DFT results

- Sn3MoSe8 in P-6m2: HSE calculated energy band gap 0.00 eV
- CuPt-type GaAs0.5Sb0.5: GGA-PBEsol mean atomic volume 25.6 Å3/atom
- La2TiScO6 in P4/mmm: PET-OMat-S (machine-learned potential) mean atomic volume 13.0 Å3/atom
- rock-salt LaS, at 4.5 GPa: GGA-PBEsol unit-cell parameter a 5.717 Å, density ρ 6.078 g/cc, mean distance to the closest neighbouring atom 2.858 Å, shortest bond length from La to its first coordination sphere 2.858 Å, maximum first-shell bond length around lanthanum 2.858 Å, change in cell volume -4.436 % [observed: LaS (cubic, Fm-3m) at ambient pressure: density 5.61 g/cm³ (298 K); LaS (rock-salt, Fm-3m) at ambient pressure: a = 5.84 Å]